Calculated properties

FePd4Pt4 (I4/mmm, No. 139)
functional: optPBE-vdW
remark: doubtful: it includes the strain energy of another functional's geometry
formation energy per atom: -0.1 eV per atom

wolframite-type MgWO4 (P2/c), Ti substituting for W, 1 in 8
functional: PBEsol
remark: doubtful: two programs disagree under PBEsol
substitutional energy: 2.5 eV

C2N3Nb3Ta2 (P3m1, No. 156), Se replacing C (next to 6 Ta), site fraction 1/8
functional: r2SCAN+SOC
DOS near EF (about ±0.4 eV): 0.389 states/eV per atom

AmCl3 (P6_3/m, No. 176), neutral Li in an interstitial position, 24-atom supercell
functional: PBEsol
largest atomic shift in the host crystal: 0.109 angstrom

Al2CuNi3(101) surface (P4/mmm, No. 123), 8.2 Å thick film
functional: r2SCAN
γ_surf: 2.4 J/m²

In3Ru2Sc3 (P31m, No. 157), neutral Ru-on-Sc antisite, 24-atom supercell
functional: r2SCAN
DOS near EF (about ±0.4 eV): 0.690 states/eV per atom

Au2Nb3 (I4/mmm, No. 139), Ir replacing Au, 25% Ir doping
functional: BEEF-vdW
DOS near EF (about ±0.4 eV): 0.765 states/eV per atom

Cu2PdTi2Zn2 (R-3m, No. 166), neutral Zn-on-Pd antisite, 28-atom simulation cell, with respect to the elemental phases
functional: SOGGA
remark: doubtful: it includes the strain energy of another functional's geometry
formation enthalpy: 0.7 eV

Sr4Mg3Al (P4/mmm)
functional: HSE06
calculated band gap: 0.0 eV

C6NbTa3V2 (P4mm, No. 99), neutral vacancy on the vanadium sublattice (site 2 of 2), 48-atom supercell
functional: HSEsol
DOS near EF (about ±0.4 eV): 0.291 states/eV per atom

CuGaOS (P21/c), (001) surface, 8.8 Å film
functional: r2SCAN
ionisation energy: 5.3 eV

tetragonal perovskite O3RuSr (I4/mcm, No. 140)
functional: PBEsol+DMFT
max. long-lived d moment (PM state): 1.185 μB
largest instantaneous d-electron local moment: 1.839 μB

AsCo2LaN(100) surface (Cmcm, No. 63), 7.5 Å thick film
functional: WC
DOS near EF (about ±0.2 eV): 0.855 states/eV per atom
spin polarisation of the electronic states near the Fermi level: -5.60 %
maximum local spin moment: 0.796 μB

FTi, 2D sheet
functional: r2SCAN
DOS near EF (about ±0.4 eV): 0.408 states/eV per atom

BeCsF3(100) surface (P2_12_12_1, No. 19), 4.8 Å thick film
functional: sX-LDA
electron affinity χ: 0.8 eV

Ge2Nb3SiTi3(10-10) surface (P-62m, No. 189), 5.9 Å thick film
functional: r2SCAN
workfunction: 3.9 eV

Cd2Hg4Mg2Se5Te3 (I4mm, No. 107)
functional: r2SCAN
crystal density: 7.718 g/cc
⟨dNN⟩: 2.849 angstrom
lattice parameter a: 5.798 angstrom
unit-cell parameter c: 23.72 angstrom
Te–neighbour distance averaged over the 6 closest atoms: 2.932 angstrom
Se–neighbour distance averaged over the 6 closest atoms: 2.918 angstrom

Ru6TaTi5(001) surface (Immm, No. 71), 13.0 Å thick film
functional: r2SCAN
⟨dNN⟩: 2.607 angstrom
height difference between the highest and lowest nuclei in the film: 11.05 angstrom
shortest interatomic distance: 2.510 angstrom

CdPb3SSe3 (P1, No. 1), Ga replacing Cd, site fraction 1/4
functional: r2SCAN
remark: doubtful: the cells may differ in a second way, such as a distortion that only some of them made, so their differences needn't come from the stated change
calculated widest band gap in the vicinity of the Fermi level: 0.569 eV

In6S2Se3Te (P3m1, No. 156)
functional: DD-RSH-CAM
calculated widest band gap in the vicinity of the Fermi level: 1.206 eV
calculated energy gap between occupied and unoccupied states: 1.206 eV

Se2Si (Ibam, No. 72), Sn replacing Si, 6.25% Sn doping
functional: HSE06+D3
calculated widest band gap in the vicinity of the Fermi level: 2.708 eV
calculated energy gap between occupied and unoccupied states: 2.708 eV
expt.: undoped Se2Si (phase not stated): band gap = 2.4 eV

Al3CoPd2 (P4/mmm, No. 123), Au replacing Co, site fraction 1/4
functional: r2SCAN
remark: doubtful
M_tot per cell: 3.412 μB

AlBaCu2(10-10) surface (P6_3/mmc, No. 194), 7.4 Å thick film
functional: r2SCAN+SOC
γ_surf: 1.1 J/m²

FeCoRh2As4 (Cc)
functional: PBEsol+DMFT
max. long-lived d moment (PM state): 0.332 μB
largest instantaneous d-electron local moment: 1.750 μB
mass enhancement m*/m: 1.340